Computed values

theta-aluminum(III) oxide, pair made of a vacancy on the O sublattice and the H interstitial ($\mathrm{V_{O}}$–$\mathrm{H_{i}}$), charge 0, spin 1/2, on the O site with 3 Al at a mean 1.79 Å, about Cs symmetry, nucleus: O with 4 Al at 1.80 to 1.99 Å, 1.8 Å from the atom with the most spin, mean of 2 alike / HSE (remark: this charge is never the stable one) / ¹⁷O hyperfine coupling (A$_{xx}$ + A$_{yy}$ + A$_{zz}$)/3 -46.0 MHz / anisotropic part b of the ¹⁷O hyperfine interaction (A∥ = a$_{iso}$ + 2b) -5.33 MHz / ¹⁷O quadrupole coupling constant -0.82 MHz / η 0.42 / N↑ − N↓ in the atom's Voronoi cell 0.041 electrons / spin-up minus spin-down s occupation in the atom's PAW sphere 0.005 electrons
monoclinic hafnium(IV) oxide, pair made of an In substitutional on Hf and the Cu interstitial ($\mathrm{In_{Hf}}$–$\mathrm{Cu_{i}}$), charge +1, spin 1/2, about C1 symmetry, nucleus: O with 1 Cu at 1.93 Å and 3 Hf at 2.15 to 2.21 Å, 1.93 Å from the atom with the most spin / PBEsol on HSE06 geometries / ¹⁷O hyperfine coupling (A$_{xx}$ + A$_{yy}$ + A$_{zz}$)/3 -35.5 MHz / anisotropic part b of the ¹⁷O hyperfine interaction (A∥ = a$_{iso}$ + 2b) -18.3 MHz / ¹⁷O quadrupole coupling constant -3.55 MHz / N↑ − N↓ in the atom's Voronoi cell 0.110 electrons